Simulation summary

Within harmonic transition-state theory on RPBE//rev-vdW-DF2, the reaction C2H2* → 2 CH* on Al-terminated θ-CuAl2(001) precovered with 5.5 N per nm² (simulation cell of 1.46 nm² in the surface plane) (remark: the surface itself rearranges; the layer rearranges into a higher form than its reference, and a lower one may exist; an adsorbed state may be short-lived; the barrier may be too high, as the path starts above the reactants' lowest state) is found to have a log10(k_f/s⁻¹) at 200 °C of 1.4, a log10(k_f/s⁻¹) at 300 °C of 3.4 and a log10(k_f/s⁻¹) at 400 °C of 4.8.
La migration by the vacancy mechanism in Ru2Al3 (space group I4/mmm) (on Ru's site, paired with a vacancy of Ru) was studied in optB86b-vdW on r2SCAN geometries (remark: not checked against measurements), where its binding energy of the solute–vacancy pair (positive values mean binding) equals 1.65 eV.
An Al atom (bonded to 5 O at 1.81 to 1.98 Å; 2.3 Å from the defect's centre; 2.2 Å into the amorphous Al2O3 from the interface at the Ga face (0001) of GaN) at an O vacancy (charge +2; 1.1 Å into the amorphous Al2O3 from the interface at the Ga face (0001) of GaN) in a stack of Al2O3 layer on the (0001) surface of GaN was studied in HSE06 ΔSCF (remark: atoms' shifts narrowly missed their lab check; one small model of the interface; the glass has partly ordered; includes a wider rearrangement of the stack; the frozen core made Al's shifts 12% off in test molecules), where its Al 2p BE shift vs. the same atom without the defect equals 0.56 eV.
Cl at the Σ3 (111)[1-10] symmetric tilt grain boundary in bcc W (interstitial, 1.44 solute atoms per nm²) was studied in r2SCAN meta-GGA, where its shortest chlorine-tungsten distance equals 2.28 Å, its QTAIM (Bader) atomic charge of the Cl solute equals -1.01 e and its solute-induced expansion normal to the boundary (relative to the clean boundary) equals 0.13 Å.
the decomposition of SiI2CH3* into SiICH3* and I* over Si/Ti-terminated TiSi2(131) in the C54 phase (lattice constants ordered a < b < c) was studied in harmonic transition-state theory on RPBE//rev-vdW-DF2, where its log10(k_f/s⁻¹) at 200 °C equals 12.3, its log10(k_f/s⁻¹) at 300 °C equals 12.3, its log10(k_f/s⁻¹) at 400 °C equals 12.4 and its log10 k_b (s⁻¹ per site, unit coverages) at 300 °C equals 9.2.
Within optB88-vdW//rev-vdW-DF2, the reaction SiH2I2* → SiHI2* + H* on Si-terminated Mo5Si3(110) (remark: not checked against measurements) is found to have a reaction energy for separately adsorbed reactants and products of -0.44 eV.
Within r2SCAN molecular dynamics, a recoiling O atom in Si2N2O (sinoite structure, axes c < b < a, bonded to 2 Si, 200-atom cell at 0 K, kicked about 3° off the line of one of its bonds, towards that neighbour, 3° from pointing at a bonded neighbour, 84° from the c axis, on a line that passes 0.1 Å from the Si atom 1.6 Å ahead, one trajectory after a recoil of 51.4 eV) (remark: the pseudopotentials are a few % off in the closest collision) is found to have a time of maximum potential energy of 87.6 fs, a displacement of the primary knock-on atom from its lattice site at maximum potential energy of 3.38 Å, a closest approach between any two nitrogen atoms in the cell of 2.44 Å, a N–O distance of closest approach in the simulation cell of 1.93 Å, a N–Si distance of closest approach in the simulation cell of 1.47 Å and a closest approach between any two oxygen atoms in the cell of 2.24 Å.
Within r2SCAN meta-GGA, an O atom (bonded to 1 In and 3 Zn; 3.53 Å from the defect) at interstitial H (charge +1; as a hydroxyl; nearest metals Zn at 2.2 Å, Zn at 2.4 Å, Zn at 2.4 Å, Zn at 2.5 Å and Zn at 3.2 Å) in amorphous In-Ga-Zn oxide (In:Ga:Zn = 2:1:3) (remark: such values missed their lab check; a learned potential made the glass; includes a lasting rearrangement of the glass) is found to have an electric quadrupole coupling constant C_Q of the O-17 nucleus of -1.58 MHz and an asymmetry parameter of the nuclear quadrupole interaction of 0.18.
Within PBEsol on r2SCAN+rVV10 geometries, a shorted capacitor of wurtzite Al0.67Sc0.33N (0001) between Mo(110) electrodes (8 cation planes thick, ordered alloy with zigzag chains of the rarer cation, bcc Mo strained to fit the film, single domain, with 1/3 F added for each outermost cation at its top interface) (remark: not checked against measurements; an interface reacted) is found to have a difference in average electron barrier height of the two interfaces (polarization up minus down) of -0.04 eV and an E_up − E_down per unit area of -0.09 J/m^2.
Within r2SCAN meta-GGA, H interstitial in amorphous In-W-O (In:W = 14:1) (independent structural model 4 with 156 atoms) (remark: a learned potential made the glass; not checked against measurements) is found to have an E_mean over all O sites − E_min (lowest found), charge state +1 of 1.00 eV and a root-mean-square deviation of the site energy from its mean over all O sites, q = +1 of 0.39 eV.
the reaction CCH2CHCCCHCHC* → CCH2CHCC* + CHCHC* on Ir(100) was studied in RPBE//rev-vdW-DF2, where its forward barrier E_a,fwd, referenced to the adsorbed reactant equals 1.68 eV.
a short-circuited CoSi2(001)/HfO2(001)/CoSi2(001) capacitor with a ferroelectric Pca2_1 film and Co-terminated electrodes (8 cation planes thick, fluorite-type CoSi2 strained to fit the film, abrupt single-domain model, polarization counted from cubic fluorite, polarized from bottom to top, with one O moved from the film's outermost layer into the electrode at the bottom interface, one per 52 Å², neutral cell) was studied in spin-polarized r2SCAN+rVV10 on geometries relaxed without spin (remark: the same calculation in r2SCAN+rVV10 missed its lab check; the electrode is strained by up to 5.6%), where its E(O moved into electrode) − E(O on its original site) equals 2.94 eV.